formula, system, theory, remark, "segregation energy at the most stable site, relative to a substitutional site in bulk Ru (negative = favorable segregation) [eV]"
"hcp Ru (213̄1) twin boundary, Cu segregant", 1 solute atom per 0.93 nm², RPBE, the same calculation in r2SCAN missed its lab check, -0.64